First-principles data

Formula & Symmetry & System & Functional & Au off-centering distance d_off [Å] \\
\hline
ZnInGaO4 & R3m & Au on Ga's site, ordered model, neutral & DFT-r2SCAN & 0.33 \\
sapphire (aluminium oxide) & - & gold-for-aluminum substitution, charge state -2, Au relaxed off-center & DFT-r2SCAN & 0.69 \\